Simulation summary

[DFT (PBEsol)] Mo (bcc) sigma-5 (210)[001] symmetric tilt boundary containing P, 0.89 nm² per solute atom (remark: the same calculation in r2SCAN missed its lab check): segregation energy at the most stable site, relative to a substitutional site in bulk Mo (negative = favorable segregation) = -2.29 eV
[RPBE] Mg at the coincidence interface of Mo(110) with Al-terminated α-Al2O3(0001), one solute atom per 0.77 nm², matched at 11:4 surface cells, rotated by 7.1°, Al2O3 strained by 2.4% and -3.9% (remark: not checked against measurements; an idealized interface, with no sites tried inside the Al2O3; the cell's two interfaces act on each other across the thin layer): segregation energy at the most stable site, relative to a substitutional site in bulk Mo (negative = favorable segregation) = -2.13 eV
[r2SCAN meta-GGA] rhenium at the coincidence-lattice interface of molybdenum (110) with the titanium-terminated (111) face of TiN, solute on the most open Mo site, one per 0.98 nm², 14:13 cell match, 0.8° rotation, TiN strain 0.2% and -2.7% (remark: not checked against measurements; an idealized interface, with no sites tried inside the TiN): energy change on moving the solute from a substitutional site in bulk Mo to the segregation site = -0.27 eV
[RPBE] silicon at the coincidence-lattice interface between Mo(110) and the N-terminated (000-1) face of wurtzite-structure AlN, one solute atom per 0.84 nm², with AlN strained 1.4% and -0.6% to fit a 6:5 surface-cell match at 19.5° rotation (remark: not checked against measurements; an idealized interface, with no sites tried inside the AlN): segregation energy at the most stable site, relative to a substitutional site in bulk Mo (negative = favorable segregation) = -0.52 eV
[DFT (PBEsol)] phosphorus at the coincidence-lattice interface between Mo(110) and the Si-terminated (111) face of cubic 3C-SiC, one solute atom per 0.84 nm², with SiC strained 2.3% and 0.2% to fit a 6:5 surface-cell match at 19.5° rotation (remark: not checked against measurements; an idealized interface, with no sites tried inside the SiC): segregation energy at the most stable site, relative to a substitutional site in bulk Mo (negative = favorable segregation) = -1.19 eV
[RPBE] Mo(110)/BCC Ta(110) coincidence interface doped with W, 1 solute per 0.63 nm², 9:8 surface unit cell match, twist angle 19.5°, Ta strain 1.1% and 1.1% (remark: not checked against measurements; an idealized interface, with no sites tried inside the Ta; an atom of the conductor has entered the other material): segregation energy at the most stable site, relative to a substitutional site in bulk Mo (negative = favorable segregation) = 0.00 eV
[r2SCAN meta-GGA] W at the Mo(110)/TaN(0001) coincidence interface with Ta-terminated WC-type TaN, solute on the most open Mo site, one per 1.05 nm², 15:14 cell match, 0.4° rotation, TaN strain 1.4% and -0.7% (remark: not checked against measurements; an idealized interface, with no sites tried inside the TaN): energy change on moving the solute from a substitutional site in bulk Mo to the segregation site = 0.02 eV
[RPBE] Nb at the Mo(110)/β-Si3N4(0001) coincidence interface, one solute atom per 1.05 nm², with Si3N4 strained 3.6% and 1.5% to fit a 15:2 surface-cell match at 19.5° rotation (remark: not checked against measurements; an idealized interface, with no sites tried inside the Si3N4): segregation energy at the most stable site, relative to a substitutional site in bulk Mo (negative = favorable segregation) = -0.52 eV